First-principles data

the initial complex formed between CuI and SiCl₂ in the gas phase en route to the insertion product Cu(SiCl₂I) (spin-zero state) was studied in ωB97X-D3(BJ), where its Cu-I bond length (bond that breaks during the reaction) equals 2.39 Å, its Mayer bond order (MBO) of the Cu–I bond cleaved during the reaction equals 1.07, its r_Cu–Si (bond formed during the reaction) equals 2.19 Å, its Mayer bond order of the Cu–Si bond formed in the reaction equals 0.99, its r_Si–I (bond formed during the reaction) equals 4.58 Å and its Mayer bond order of the Si–I bond formed in the reaction equals 0.08.